Calculated properties

Formula & Functional & Remark & Dissociation energy (T = 0 K) [eV] \\
\hline
gas-phase fragmentation of the TiOBr⁻ anion to TiO⁻ and atomic bromine & ωB97M-V//ωB97X-D3(BJ) & not checked against measurements & 4.26 \\
the gas-phase dissociation CBr2I2⁺ (rearranged) → CBrI2 + Br⁺ & ωB97M-V//ωB97X-D3(BJ) & not checked against measurements & 4.73 \\